Calculated properties

MgPb3Se2Te2 in Cmmm
functional: HSE06
calculated band gap: 0.73 eV

Sn2Te3 in R-3m, (0001) biaxial strain, ε = +3.6%
functional: HSE06
calculated band gap: 0.00 eV